[PBEsol on HSE06 geometries] α-quartz SiO2 in P3221, vanadium (V, which isn't a vacancy) on Si's site, charge -1, spin 1, about C2 symmetry: integrated spin density summed over all O sites = 0.20 electrons, integrated spin density summed over all Si sites = 0.03 electrons, integrated spin density summed over all V sites = 1.77 electrons
[HSE] wurtzite zinc(II) oxide, vacancy–silicon defect pair (v_Zn–Si_Zn), charge q = +2, electron spin 1, symmetry ≈ Cs: integrated spin density summed over all O sites = 1.96 electrons, integrated spin density summed over all Si sites = 0.00 electrons, integrated spin density summed over all Zn sites = 0.04 electrons